rev-vdW-DF2 run on surface reaction CH3CH2OH(ads) → CH3CH2O(ads) + H(ads) on Cp-covered Mo(110) (2.3 Cp nm⁻²), cell cross-section 1.75 nm^2 (remark: this method missed its lab check on clean surfaces' barriers) finished: activation barrier relative to the adsorbed reactant = 0.30 eV, E_a,rev (from separately adsorbed products) = 1.88 eV
RPBE//rev-vdW-DF2 run on the reaction AlCl3* → AlCl2* + Cl* on Al-terminated RuAl(100) precovered with 1.9 tmm per nm², 1.07 nm² cell, tmm: trimethylenemethane (remark: the saddle has no imaginary mode on a rigid slab; the saddle is mainly another motion than the bond's breaking) finished: activation barrier relative to the adsorbed reactant = 1.25 eV, energy of the activated complex relative to the reactant in the gas phase = -0.06 eV
r²SCAN+rVV10//rev-vdW-DF2 run on the reaction H2O* → OH* + H* on Rh(111) precovered with 2.5 Me-amd per nm², 1.57 nm² cell, Me-amd: N,N'-dimethylacetamidinate (remark: the same calculation in rev-vdW-DF2 missed its lab check on clean surfaces' barriers; the slab's lower magnetic state isn't used) finished: activation barrier relative to the adsorbed reactant = 0.81 eV, E_a,rev (from separately adsorbed products) = 0.97 eV
rev-vdW-DF2 run on the reaction SiH2N(CH3)2* → SiHN(CH3)2* + H* on Si-terminated HfSi(210) (axes b < c < a) (remark: this method missed its lab check) finished: activation barrier relative to the adsorbed reactant = 0.29 eV
r²SCAN+rVV10//rev-vdW-DF2 run on the reaction Ru(Me-amd)2(CO)2* → Ru(Me-amd)2(CO)* + CO* on Ru(10-15) precovered with 5.9 NH per nm², 1.69 nm² cell, Me-amd: N,N'-dimethylacetamidinate (remark: the same calculation in rev-vdW-DF2 missed its lab check on clean surfaces' barriers; the layer rearranges into a higher form than its reference, and a lower one may exist; the search may have missed a lower arrangement of the layer) finished: activation barrier relative to the adsorbed reactant = 0.37 eV, ΔE_a,app (covered − clean), with gas-phase reference states = 2.66 eV
optB88-vdW//rev-vdW-DF2 run on CH3N(CH3)CH2CH2N(CH2)CH2(a) → CH3N(CH3)CH2CH2NCH2(a) + CH2(a), CoSi2(110), Co/Si termination (remark: the same calculation in rev-vdW-DF2 missed its lab check) finished: activation barrier relative to the adsorbed reactant = 0.57 eV
r²SCAN+rVV10//rev-vdW-DF2 run on reaction PtO(cod)* → Pt(cod)* + O* on Pt(111), cod: 1,5-cyclooctadiene (remark: the same calculation in rev-vdW-DF2 missed its lab check) finished: activation barrier relative to the adsorbed reactant = 0.13 eV
rev-vdW-DF2 run on the reaction MoO2Br2* → MoO2Br* + Br* on Si-terminated Mo5Si3(110) (remark: this method missed its lab check; the barrier may be too low, as DFT didn't follow the whole path; it probably has a faster way to split) finished: activation barrier relative to the adsorbed reactant = 0.52 eV, energy of the activated complex relative to the reactant in the gas phase = -2.43 eV
r²SCAN+rVV10//rev-vdW-DF2 run on H–I bond scission in adsorbed HI to give adatoms on chlorine-precovered Ir(111) (7.8 Cl atoms/nm²), cell cross-section 1.03 nm^2 (remark: the same calculation in rev-vdW-DF2 missed its lab check on clean surfaces' barriers; the layer rearranges into a higher form than its reference, and a lower one may exist; the search may have missed a lower arrangement of the layer) finished: activation barrier relative to the adsorbed reactant = 0.31 eV, E_a,rev (from separately adsorbed products) = 1.10 eV
r²SCAN+rVV10//rev-vdW-DF2 run on reaction Al(CH3CH(CH2)CH3)2(Me-amd)* → Al(CH3CH(CH2)CH3)2* + Me-amd* on Al-terminated NiAl(100), Me-amd: N,N'-dimethylacetamidinate (remark: the same calculation in rev-vdW-DF2 missed its lab check) finished: activation barrier relative to the adsorbed reactant = 0.73 eV, energy of the activated complex relative to the reactant in the gas phase = -2.63 eV
RPBE//rev-vdW-DF2 run on reaction Ti(N(CH3)2)3(Cp)* → Ti(N(CH3)2)3* + (Cp)* on Si-terminated C54-TiSi2(111) precovered with 8.8 Cl per nm², cell cross-section 1.82 nm^2 (remark: the surface itself rearranges; the layer rearranges into a lower form than its reference; an adsorbed state may be short-lived; counts from the reactant's rearranged layer; may include a further rebuilding of the surface; a lower path may have been missed; the reactant is unbound in this method, so this means little) finished: activation barrier relative to the adsorbed reactant = 1.96 eV
RPBE//rev-vdW-DF2 run on reaction Cu(dmap)2* → Cu(dmap)* + dmap* on Al-terminated θ-CuAl2(001) precovered with 2.7 CH3CH(CH2)CH3 per nm², 1.83 nm² cell, dmap: 1-dimethylamino-2-propoxide (remark: the surface itself rearranges; the layer rearranges into a higher form than its reference, and a lower one may exist; the search may have missed a lower arrangement of the layer; the top lies below the separated reactants or products) finished: activation barrier relative to the adsorbed reactant = -0.01 eV
rev-vdW-DF2 run on the reaction Ni(CH2CHCH2)(Cp)* → Ni(CH2CHCH2)* + (Cp)* on Ni/Si-terminated NiSi(111) precovered with 7.8 Ni per nm², 1.16 nm² cell (remark: this method missed its lab check on clean surfaces' barriers; an adsorbed state may be short-lived; only an estimate, as no saddle converged) finished: activation barrier relative to the adsorbed reactant = 0.08 eV
optB88-vdW//rev-vdW-DF2 run on the reaction Mo(N(CH3)2)3(NH3)* → Mo(HN(CH3)2)(N(CH3)2)2(NH2)* on Mo/N-terminated β-Mo2N(001) (remark: the same calculation in rev-vdW-DF2 missed its lab check; only an estimate, as no saddle converged; further bonds break past the saddle) finished: activation barrier relative to the adsorbed reactant = 1.14 eV
optB88-vdW//rev-vdW-DF2 run on reaction Ni(CH3CH(CH3)NC(CH3)NC(CH3)CH3)(iPr-amd)* → Ni(iPr-amd)* + CH3CH(CH3)NC(CH3)NC(CH3)CH3* on Al-terminated Ni2Al3(10-11), iPr-amd: N,N'-diisopropylacetamidinate (remark: the same calculation in rev-vdW-DF2 missed its lab check; the saddle has no imaginary mode on a rigid slab) finished: activation barrier relative to the adsorbed reactant = 0.51 eV
r²SCAN+rVV10//rev-vdW-DF2 run on reaction Ta((CH3)3CN)(N(CH3)2)(NH3)* → Ta((CH3)3CN)(N(CH3)2)(NH2)* + H* on N-terminated ε-TaN(10-11) (remark: the same calculation in rev-vdW-DF2 missed its lab check) finished: activation barrier relative to the adsorbed reactant = 0.52 eV